r2SCAN meta-GGA gives ScAlN2 (space group P3m1) (-2.4% biaxial strain in the (0001) plane, other dimensions held) a strain energy per atom of 19.16 meV atom⁻¹ and a mean in-plane stress σ∥ (positive = tensile) of -10.49 GPa.
MS1 predicts that tetragonal MnIr3 (space group P4/mmm) (ε_biax = +1.5% in the (110) plane) (remark: not the ground state) has a magnetization M of 0.0 μ_B/atom.
r2SCAN meta-GGA predicts that monoclinic Cu2SiS3 (ε_biax = +1.5% in the (001) plane) has a volume per atom of 18 A^3/atom.
PET-MAD-S 1.6+D3(BJ) (machine-learned potential) predicts that wurtzite magnesium telluride (space group P6_3mc) (P = 3 GPa) has a lattice thermal conductivity at 300 K, averaged over x, y and z of 7.228 W/m·K, a lattice contribution to the thermal conductivity normal to the c axis at 300 K of 6.723 W/m·K, a c-axis phonon thermal conductivity κph at T = 300 K of 8.238 W/m·K and a mean κ_lat of the monoisotopic crystal at T = 300 K of 7.475 W/m·K.
r2SCAN meta-GGA predicts that monoclinic KRbTl2O2 (space group Cm) (ε_biax = -0.8% in the (010) plane) (remark: without LO-TO splitting) has a highest Γ-point phonon frequency of 374 1/cm.
r2SCAN meta-GGA gives rhombohedral BaGeF (space group R-3m) a calculated bandgap energy of 0.0 eV.
DD-r2SCANH+SOC predicts that tetragonal Ba4Ge3O10 (space group I4/mmm) has a calculated lowest direct bandgap of 2.860 eV.
PET-MAD-S 1.6 (machine-learned potential) gives tetragonal KGaSe2 (space group I4/mcm) (fixed KGaPo2 cell) (remark: without LO-TO splitting) a highest Γ-point phonon frequency of 236 1/cm.
PET-MAD-S 1.6 (machine-learned potential) predicts that VRu2Zn (space group P4/mmm) (-1.5% uniaxial strain along [110]) has a strain energy per atom of 2.493 meV atom⁻¹ and a uniaxial normal stress (compression negative) of -3.859 GPa.
WC gives rhombohedral Ca2AuN (space group R3m) a directionally averaged hole effective mass (harmonic mean) of 2.218 m_e.
HSE06 hybrid DFT predicts that orthorhombic CaO2 (calcium peroxide) (space group Immm) (under biaxial strain of -2.25% in the (100) plane, other dimensions fixed) has a calculated lowest direct bandgap of 4.675 eV.
rSCAN predicts that rhombohedral KAgCl2 (potassium dichloroargentate) (space group R-3m) has a calculated lowest direct bandgap of 4.175 eV.
optPBE-vdW gives orthorhombic BeHg3S2Se2 (space group Fmm2) an incompressibility of 51 GPa.
MACE-MPA-0 (machine-learned potential) predicts that monoclinic Sr2Hf3O8 (space group C2/m) has a lowest Γ-point phonon frequency excluding acoustic modes (imaginary reported as negative) of 80.62 1/cm.
In the lab, unstrained BaSi2 (Pnma) shows a band gap of 1.3 eV. DFT (PBEsol) predicts that orthorhombic barium disilicide (ε_biax = +0.8% in the (010) plane) has a calculated bandgap energy of 0.7 eV.
r2SCAN0 gives orthorhombic B5N3PAs (space group Imm2) a calculated lowest direct bandgap of 2.115 eV.
r2SCAN meta-GGA predicts that orthorhombic Ti2InAl3 (space group Cmmm) has a formation energy of -0.4 eV per atom.
PET-MAD-S 1.6 (machine-learned potential) predicts that tetragonal BaLaS2F (space group P4/nmm) (remark: without LO-TO splitting) has a highest Γ-point phonon frequency of 368 1/cm.
DFT-LDA predicts that rhombohedral ZrTe2 (zirconium ditelluride) (space group R-3m) (ε_biax = +0.5% in the (0001) plane) has a volume per atom of 30 A^3/atom.
r2SCAN meta-GGA predicts that rhombohedral RbCoF6 (space group R-3m) has a lowest Γ-point phonon frequency excluding acoustic modes (imaginary reported as negative) of -98.77 1/cm.
PET-OMAD-S (machine-learned potential) gives tetragonal ZrSnTe (space group P4/nmm) (remark: without LO-TO splitting) a highest Γ-point phonon frequency of 208 1/cm.
SevenNet-l3i5 (machine-learned potential) gives orthorhombic Cu2InGaTe2Se2 (space group Fmm2) a lowest Γ-point phonon frequency excluding acoustic modes (imaginary reported as negative) of 51.28 1/cm.
r2SCAN meta-GGA predicts that orthorhombic TlInS (space group Cmcm) has a volume per atom of 28 A^3/atom.
WC gives orthorhombic TaZr2 (space group Cmmm) (fixed TaNb2 cell) a calculated bandgap energy of 0.0 eV.